compound & symmetry & system & functional & remark & result \\
\hline
rhombohedral CoV₃Hf₂ & R-3m & uniaxial [11-20] strain of -2% & SevenNet-0 (machine-learned potential) & - & lowest zone-center optical phonon frequency (negative if imaginary) 48.12 cm-1 \\
rhombohedral In₂Mg₂O₅ & R3m & - & r²SCAN+D3(BJ) & - & theoretical E_g^dir 2.229 eV \\
VNb2 & I4/mmm & - & HSE & - & average DOS within approximately ±0.2 eV of the Fermi level 1.265 states/eV per atom; average electron speed at the Fermi level 4.516 10⁵ m/s; single-crystal elastic constant C11 259.1 GPa; single-crystal elastic constant C12 139.4 GPa; single-crystal elastic constant C13 151.2 GPa; single-crystal elastic constant C33 232.2 GPa \\
SrHfSi2O7 & Cmcm & - & r²SCAN & - & static dielectric constant ε_0 9.1 \\
orthorhombic Al₂Ga₂PN₃ & Pmm2 & - & PET-MAD-S 1.6 (machine-learned potential) & - & lowest zone-center optical phonon frequency (negative if imaginary) 134.8 cm-1 \\
BaSrInAsO6 & F-43m & - & r²SCAN & doubtful & one-third of the trace of the high-frequency dielectric tensor 4.406; orientationally averaged refractive index in the long-wavelength limit 2.099 \\
cubic PdRuV₆ & Pm-3 & - & SCAN & - & volume per atom 13.4 Å³/atom \\
rhombohedral NbSi₃CGe₃ & R3m & - & PET-OMat-S (machine-learned potential) & - & bulk modulus 90 GPa \\
rhombohedral ordered Mg₀.₅Zn₀.₅S₀.₇₅Te₀.₂₅ & R3m & +1.5% biaxial strain in (0001), no Poisson relaxation & SevenNet-l3i5 (machine-learned potential) & - & strain-induced change in total energy 3.707 meV/atom; mean in-plane stress σ_∥ (positive = tensile) 1.602 GPa \\
monoclinic Ta₂S₅ & C2/c & - & r²SCAN+D3(BJ) & - & volume per atom 21.0 Å³/atom \\
Zn2CdSe2Te & Cmc21 & - & PET-MAD-S 1.6 (machine-learned potential) & without LO-TO splitting & highest-frequency Γ mode without LO–TO splitting 210 cm-1 \\
trigonal RhLiAgNaH₆ & P3m1 & - & LDA & - & electron effective mass 0.52 m_e \\
orthorhombic Al₃La₂Ge & Pmm2 & - & r²SCAN+D3(BJ) & doubtful & average DOS within approximately ±0.2 eV of the Fermi level 0.342 states/eV per atom \\
monoclinic PbBaSr₂Te₄ & P2/m & - & PET-OMAD-S (machine-learned potential) & - & lowest zone-center optical phonon frequency (negative if imaginary) 32.38 cm-1 \\
orthorhombic IrRh₂Mg₃ & Cmmm & - & AM05 & - & volume per atom 14.7 Å³/atom \\
trigonal Hg₂ZnSeTe₂ & P3m1 & - & PET-OMat-S (machine-learned potential) & - & volume per atom 32.4 Å³/atom \\